First-principles data

Crystal  System  Method  Remark  Result
α-cristobalite SiO2(101) with 4.9 single silanols per nm²  etch step (*O)2GeF2 + HF(g) → (*O)GeF3 + *OH (HF breaking the Ge-O back bond; once the site has reacted with 1 HF; Ge in place of the reacting Si atom), 1.63 nm² cell  transition-state theory on HSE06-D3(BJ)//r2SCAN+rVV10  r2SCAN+rVV10 missed its lab check on barriers  log10 of the forward rate per vacant site (s⁻¹) from the gas at a reactant partial pressure of 1 Torr and 25 °C -3.7; log10 of the forward rate per vacant site (s⁻¹) from the gas at a reactant partial pressure of 1 Torr and 250 °C -1.3; log10 of the forward rate per vacant site (s⁻¹) from the gas at a reactant partial pressure of 1 Torr and 600 °C 0.1; base-10 logarithm of the first-order rate constant in s⁻¹ for reaction of the adsorbed reactant at 25 °C -2.8; base-10 logarithm of the first-order rate constant in s⁻¹ for reaction of the adsorbed reactant at 250 °C 3.6; base-10 logarithm of the first-order rate constant in s⁻¹ for reaction of the adsorbed reactant at 600 °C 7.1
thermal atomic layer deposition of WSi2 on Si-terminated tetragonal WSi2(112) using W((CH3)3CN)2(N(CH3)2)2 followed by SiH3Cl  doses: 10 Pa for 2 s then 100 Pa for 10 s, with 5 s purges  a mean-field microkinetic model on r2SCAN+rVV10//rev-vdW-DF2 (worse than guessing on published processes)  this model missed its lab check; growth from the precursor alone may be false; the model has no sink for the precursor's carbon, so any that stays limits growth; saturation is unsure, as dense layers rebuild the surface; no growth of WSi2, with solid Si3N4 favoured; that may be false, as this functional puts deposition too far uphill; not yet steady  net Si growth per cycle at 300 °C 0.026 atoms/nm²; net W growth per cycle at 300 °C 0.013 atoms/nm²
untwisted double-layer WSe2 with staggered AbA BcB stacking order  anion sites in capitals, lowest plane first, at a biaxial strain of -2%  optB86b-vdW  not checked against measurements  VBM relative to the vacuum level above -5.193 eV; CBM vs. vacuum (top surface) -3.884 eV
the reaction 3 Mo(CO)6(g) + 1/3 Si3H8(g) → Mo3Si(s) + 18 CO(g) + 4/3 H2(g)  -  CCSD(T) with measured sublimation enthalpies and rev-vdW-DF2's formation energy of the solid  -  ΔHr at 298 K 6.11 eV
O vacancy occupied by a single H atom in a-In2O3  In–H–In bridge in charge state +1, bonds of 1.91 and 2.08 Å, min. H···O separation 2.65 Å  r2SCAN  a learned potential made the glass; this method's wavenumbers just missed their lab check  ω_max of H (harmonic) 1271 1/cm; QB(H) -0.50 e
the gas-phase dissociation Mo(NtBu)H2 → Mo(NtBu)H + H  -  ωB97M-V//ωB97X-D3(BJ)  not checked against measurements  0 K bond dissociation energy 2.84 eV
a-InGaZnO4 (cooling rate 3 K/ps)  O atom (bonded to 3 Ga; 3.21 Å from the defect) at an O vacancy holding one H (charge +1; as H on metal; the missing O was bonded to 2 In and 1 Zn; nearest metals Zn at 2.1 Å, In at 2.1 Å, In at 2.1 Å, Ga at 3.0 Å and Zn at 3.5 Å)  r2SCAN  not checked against measurements; a learned potential made the glass; without the cell's charged background, about 0.2 eV higher per unit of positive charge; with the core hole its sign may differ  ΔEB(O 1s, initial state) with respect to the pristine-film O average 1.25 eV; initial-state ΔBE(O 1s) vs. the same atom without the defect 0.26 eV
Pbcn-HfO2 containing 6.25 at.% Y (cation basis) and 3.12 at.% F (anion basis)  no applied stress, one SQS realization with cell contents Hf30Y2O62F2  r2SCAN+rVV10  not checked against measurements  shortest lattice parameter of the pseudocubic cell 4.934 Å; intermediate pseudocubic lattice parameter 5.218 Å; length of the longest pseudocubic cell edge 5.706 Å
the aqueous oxidation of the Si-Si bond of Si(OSiH3)3-SiH3 (a cluster model of silicon under its native oxide) by peracetic acid  3 further explicit waters, etchant at 1 mol/L, multistep oxidation  PBE0-D3(BJ)/SMD//B3LYP-D4  this method missed its lab check; in ωB97M-V/SMD it lies below a neighboring minimum, so is no barrier from that side  Gibbs free energy of the first transition state (Si-O bond formation and H transfer) relative to the separated reactants at 25 °C 73.7 kJ/mol
gaseous WOCl2⁺  doublet, cation of: dichlorooxotungsten  ωB97X-D3(BJ)  -  W–O separation 1.650 Å; r(W-Cl) (center to ligand) 2.179 Å; chlorine–tungsten–chlorine angle 123 deg; angle subtended at W by Cl and O 112 deg
bond scission in C2H2* yielding CHC* + H* on Si-terminated TiSi(210) (axes chosen so that b < c < a)  -  harmonic transition-state theory on rev-vdW-DF2  this method missed its lab check on barriers  decadic logarithm of the forward rate coefficient in s⁻¹ at 200 °C 0.5; decadic logarithm of the forward rate coefficient in s⁻¹ at 300 °C 2.8; decadic logarithm of the forward rate coefficient in s⁻¹ at 400 °C 4.4; log10 kb (s⁻¹ per site, unit coverages) at 300 °C 7.0; log10 γ at 300 °C, γ = reaction probability per gas-surface collision 0.0
isolated neutral Al–Au diatomic system  lowest state identified, atoms colliding head-on, vs. initial relative kinetic energy  scalar-relativistic r2SCAN  not checked against measurements  turning-point distance for a collision energy of 1000 eV 0.568 Å; turning-point distance for a collision energy of 3000 eV 0.3952 Å